Calculated properties

Within r²SCAN+rVV10, monoclinic RhIr2P3I5Cl [Cm] (remark: doubtful: it includes the strain energy of another functional's geometry) is found to have an energy of mixing from Rh3P3I5Cl and Ir3P3I5Cl in the P31m structure of -2.079 meV/atom.